We ran DFT (r2SCAN) on Ta2O5 (space group Pbam) (+1% uniaxial strain along [100]) and found that its lattice constant a is 5.698 Å, its lattice constant b is 11.96 Å, its lattice constant c is 3.576 Å, its density is 6.019 g/cm³, its mean distance to the nearest neighbour is 1.863 Å and its shortest distance from O to its first shell of neighbours is 1.818 Å. As measured, unstrained Ta2O5 (α, tetragonal) has a density of 8.53 g/cm³ (X-ray).

We ran DFT-PBEsol on neodymium copper oxide (space group #139) and found that its lattice constant a is 3.895 Å, its lattice constant c is 11.75 Å, its density is 7.751 g/cm³ and its mean distance to the nearest neighbour is 2.148 Å. Experiment gives Nd2CuO4 (I4/mmm) a = 3.94 Å and a density of 7.3 g/cm³ (tetragonal).

We ran DFT (r2SCAN) on TaNb$_{3}$W$_{2}$Mo$_{6}$ (space group #71) (at 3 GPa) and found that its lattice constant a is 4.530 Å, its lattice constant b is 8.962 Å, its lattice constant c is 9.574 Å, its density is 11.99 g/cm³, its mean distance to the nearest neighbour is 2.738 Å and its shortest distance from Nb to its first shell of neighbours is 2.735 Å.

We ran DFT (r2SCAN) on CuPdAu$_{7}$ (space group #149) and found that its lattice constant a is 4.988 Å, its lattice constant c is 6.970 Å, its density is 17.12 g/cm³ and its mean distance to the nearest neighbour is 2.806 Å.